Simulation summary

[detailed balance with unit sticking on r2SCAN+rVV10//rev-vdW-DF2] Al(CH3)3 on the Al/Ir-terminated (110) surface of IrAl (remark: the same calculation in rev-vdW-DF2 missed its lab check on binding energies; a bond is so stretched that an adsorbate may be little more than its pieces; some starts fell apart, so it may be short-lived): log10 of the rate constant for desorption in s⁻¹ at 200 °C = -3.7, log10 of the rate constant for desorption in s⁻¹ at 300 °C = -0.1, log10 of the rate constant for desorption in s⁻¹ at 400 °C = 2.4
[harmonic transition-state theory on RPBE//rev-vdW-DF2] I atom transfer from adsorbed SiBr3I to the Si-terminated (112) surface of tetragonal WSi2, leaving SiBr3*: log₁₀(k_−1/s⁻¹), reverse step, per site with θ = 1 for each reacting adsorbate, T = 300 °C = -3.0, log10 of the probability of reaction per surface impingement from the gas at 300 °C = -8.3
[optB88-vdW//rev-vdW-DF2] CHC(O)O adsorbed on Rh(211) (remark: the same calculation in rev-vdW-DF2 missed its lab check): formation energy E_f with respect to gaseous CH4, H2O and H2 = 2.41 eV
[ωB97M-V//ωB97X-D3(BJ)] gaseous GeCl2(NHMe), name: dichloro(methylamido)germanium (remark: not checked against measurements): adiabatic electron affinity (AEA) = 3.12 eV